Computed values

[HSE06 (relaxed in HSE06)] O_i in a-InGaZnO4, at a site where it rests at charge 0 as a peroxide ion, with O bonded to Ga at 1.99 Å, Zn at 2.06 Å, In at 2.30 Å, and O bonded to Zn at 1.99 Å, Zn at 2.20 Å (remark: a learned potential made the glass; not checked against measurements, and a related check on crystals missed; one site in one model): effective electron correlation energy (U) = -0.46 eV
[HSE] Si vacancy near the interface of SiO2 on the polar faces of 4H-SiC (model 4), interface 2: SiO2 on C-face 4H-SiC(000-1), depth in SiC: 3.8 Å, nearest neighbors of site: 4 C (remark: one site in one model; this method missed its lab check): disproportionation energy U_eff for 2 D^q → D^(q+1) + D^(q−1), q = -2 = 0.45 eV, disproportionation energy U_eff for 2 D^q → D^(q+1) + D^(q−1), q = -3 = 0.48 eV
[HISS] O vacancy near the amorphous Al2O3/amorphous SiO2 interface, distance to interface 1 = 2.6 Å, in a-Al2O3, Al coordination number 3 (remark: one site in one model; the same calculation in HSE06 missed its lab check): disproportionation energy U_eff for 2 D^q → D^(q+1) + D^(q−1), q = 0 = 2.15 eV
[HISS] an O vacancy near the interface of Al2O3 on cation-terminated In0.5Ga0.5As(001), 5.8 Å into the amorphous Al2O3 from interface 2, the lower cation-terminated (001) face of In0.5Ga0.5As against Al2O3, at a site bonded to 3 Al (remark: one site in one model; a nearby site is lower; a lower state of another sort isn't counted; not converged with the cell's size; a lower structure may be missing; the same calculation in HSE06 missed its lab check): disproportionation energy U_eff for 2 D^q → D^(q+1) + D^(q−1), q = +1 = -0.03 eV
[HSE] interstitial hydrogen close to the interface of SiO2 with the (001) face of silicon (model 2), amorphous SiO2 layer, 5.3 Å away from interface 1, bonded to 1 oxygen when the charge is +1 and to 1 silicon when it is -1 (remark: one site in one model; its depth differs with its charge; this method missed its lab check): disproportionation energy U_eff for 2 D^q → D^(q+1) + D^(q−1), q = 0 = -1.04 eV
[HSE] •Ga≡N3 defect near the interface of SiO2 on polar-face Al0.25Ga0.75N, interface 1: metal-face Al0.25Ga0.75N(0001)/SiO2, 0.6 Å into Al0.25Ga0.75N (remark: one site in one model; this method failed its lab check on Si and SiC): disproportionation energy U_eff for 2 D^q → D^(q+1) + D^(q−1), q = 0 = 0.66 eV
[HISS] interstitial H atom in the vicinity of the a-HfO2/a-SiO2 interface, amorphous SiO2 layer, 2.5 Å away from interface 2, bonded to 1 oxygen when the charge is +1 and to 1 silicon when it is -1 (remark: one site in one model; includes a wider rearrangement of the stack; the H stays a proton, with its electrons on the stack's own atoms; not converged with the cell's size; the same calculation in HSE06 missed its lab check): disproportionation energy U_eff for 2 D^q → D^(q+1) + D^(q−1), q = 0 = -2.53 eV
[DD-PBE0] nitrogen-on-oxygen substitutional defect in amorphous indium-gallium-zinc oxide (In:Ga:Zn molar ratio of 2:1:3), parent site O, CN = 3: Ga (1.89 Å), In (2.09 Å), In (2.19 Å) (remark: a learned potential made the glass; not checked against measurements, and a related check on crystals missed; a single hole may be bound too weakly; one site in one model; may include the glass's own relaxation): effective electron correlation energy (U) = 0.06 eV
[TASK] H_i near the a-HfO2/1L-WSe2 interface, 0.3 Å into the monolayer WSe2 from interface 1, bonded to 1 O at charge +1, bonded to 1 Hf at charge -1 (remark: one site in one model; its depth differs with its charge; the same calculation in HSE06 missed its lab check): disproportionation energy U_eff for 2 D^q → D^(q+1) + D^(q−1), q = 0 = -3.08 eV
[HISS] Ge-centred dangling bond with Si₂Ge back-bonds near the SiO2/Si0.5Ge0.5(001) interface with Si0.5Ge0.5 at its own relaxed lattice constant, distance from interface 2 into the Si0.5Ge0.5: 0.5 Å (remark: one site in one model; the same calculation in HSE06 failed its lab check on Si and SiC): disproportionation energy U_eff for 2 D^q → D^(q+1) + D^(q−1), q = 0 = 0.82 eV
[TASK] H_i near the interfaces of the Hf0.5Zr0.5O2/SiO2/Si(001) stack, 1.5 Å into the amorphous Hf0.5Zr0.5O2 from interface 3, the second interface of SiO2 with Hf0.5Zr0.5O2, bonded to 1 O at charge +1, bonded to 1 Hf at charge -1 (remark: one site in one model; the same calculation in HSE06 missed its lab check): disproportionation energy U_eff for 2 D^q → D^(q+1) + D^(q−1), q = 0 = -3.25 eV
[HSE06 (relaxed in HSE06)] interstitial O in amorphous In-Ga-Zn oxide (In:Ga:Zn = 4:1:1), at a site where it rests at charge 0 as a peroxide ion, with O bonded to In at 2.21 Å, In at 2.24 Å, and O bonded to In at 2.16 Å, In at 2.19 Å, In at 2.36 Å (remark: a learned potential made the glass; not checked against measurements, and a related check on crystals missed; one site in one model; includes a lasting rearrangement of the glass): effective electron correlation energy (U) = -0.82 eV
[HSE] nitrogen-on-oxygen substitutional defect in amorphous indium-gallium-zinc oxide (In:Ga:Zn molar ratio of 2:3:1), at an O site originally bonded to Ga at 1.86 Å, In at 2.05 Å, Ga at 2.23 Å (remark: a learned potential made the glass; not checked against measurements, and a related check on crystals missed; a single hole may be bound too weakly; one site in one model; may include the glass's own relaxation): effective electron correlation energy (U) = -0.53 eV
[r²SCAN] O interstitial in an amorphous In-Zn mixed oxide (In:Zn = 1:2 by moles of metal), at a site where it rests at charge 0 as a peroxide ion, with O bonded to Zn at 1.95 Å, Zn at 2.30 Å, In at 2.31 Å, and O bonded to Zn at 1.93 Å, Zn at 2.11 Å, Zn at 2.41 Å (remark: a learned potential made the glass; not checked against measurements, and a related check on crystals missed; a single hole may be bound too weakly; one site in one model): effective electron correlation energy (U) = -0.17 eV
[HSE] O-site N in amorphous Ga-Zn mixed oxide ([Ga]:[Zn] = 2:1), at an O site with original bond lengths of 1.83 and 1.94 Å (Ga–O) and 2.09 Å (Zn–O) (remark: a learned potential made the glass; not checked against measurements, and a related check on crystals missed; a single hole may be bound too weakly; one site in one model; includes a lasting rearrangement of the glass): effective electron correlation energy (U) = 0.34 eV
[DD-PBE0] interstitial O in amorphous Ga-Zn oxide (Ga:Zn = 5:1), at a site where it rests at charge 0 as a peroxide ion, with O bonded to Ga at 1.82 Å, and O bonded to Zn at 1.92 Å, Ga at 1.92 Å (remark: a learned potential made the glass; not checked against measurements, and a related check on crystals missed; a single hole may be bound too weakly; one site in one model): effective electron correlation energy (U) = -0.39 eV
[HISS] O vacancy near the amorphous SiO2/amorphous InGaZnO4 interface, 4.2 Å from interface 1 in a-InGaZnO4, coordinated by 1 Ga and 2 In (remark: one site in one model; a nearby site is lower; a lower state of another sort isn't counted; not converged with the cell's size; a lower structure may be missing; the same calculation in HSE06 missed its lab check): disproportionation energy U_eff for 2 D^q → D^(q+1) + D^(q−1), q = +1 = -0.53 eV
[r²SCAN] nitrogen-on-oxygen substitutional defect in amorphous indium-gallium-zinc oxide (In:Ga:Zn molar ratio of 3:2:1), site mean (remark: a learned potential made the glass; not checked against measurements, and a related check on crystals missed; a single hole may be bound too weakly): effective electron correlation energy (U) = 0.30 eV
[DD-PBE0] O interstitial in 1:4:1 (In:Ga:Zn) amorphous In-Ga-Zn oxide, at a site where it rests at charge 0 as a peroxide ion, with O bonded to Ga at 2.03 Å, Ga at 2.10 Å, and O bonded to Zn at 2.03 Å, In at 2.17 Å, In at 2.25 Å (remark: a learned potential made the glass; not checked against measurements, and a related check on crystals missed; a single hole may be bound too weakly; one site in one model): effective electron correlation energy (U) = -0.73 eV
[r²SCAN] nitrogen-on-oxygen substitutional defect in amorphous indium-gallium-zinc oxide (In:Ga:Zn molar ratio of 2:1:2), parent site O, CN = 3: Ga (1.90 Å), In (2.04 Å), In (2.11 Å) (remark: a learned potential made the glass; not checked against measurements, and a related check on crystals missed; a single hole may be bound too weakly; one site in one model): effective electron correlation energy (U) = -0.21 eV
[r²SCAN] O vacancy near the amorphous HfO2/amorphous Al2O3 interface, 0.5 Å from interface 2 in a-HfO2, coordinated by 1 Al and 3 Hf (remark: one site in one model; not converged with the cell's size; a lower structure may be missing; the same calculation in HSE06 missed its lab check): disproportionation energy U_eff for 2 D^q → D^(q+1) + D^(q−1), q = +1 = -0.77 eV
[TASK] silicon dangling bond with three silicon back bonds near the interface of ZrO2 on SiO2/Si(001), 0.7 Å into the silicon from its lower (001) interface with SiO2 (interface 4) (remark: one site in one model; the same calculation in HSE06 failed its lab check): disproportionation energy U_eff for 2 D^q → D^(q+1) + D^(q−1), q = 0 = 0.95 eV
[DD-PBE0] +2 charge state of the peroxide created when holes self-trap in amorphous 1:3:2 In-Ga-Zn oxide, on atoms within a few Å of an O site at the top of the valence band, originally bonded to Zn at 1.93 Å, Zn at 2.07 Å, In at 2.09 Å, Zn at 2.14 Å (remark: a learned potential made the glass; not checked against measurements, and a related check on crystals missed; a single hole may be bound too weakly; one site in one model): effective electron correlation energy (U) = -0.81 eV
[HSE] an interstitial O2 molecule in amorphous Ga-Zn oxide (Ga:Zn = 1:5), at a site beside a void where it rests at charge 0 as a triplet O2 molecule, with O bonded to no metal, and O bonded to Zn at 2.38 Å (remark: a learned potential made the glass; not checked against measurements, and a related check on crystals missed; one site in one model; includes a lasting rearrangement of the glass): effective electron correlation energy (U) = 0.55 eV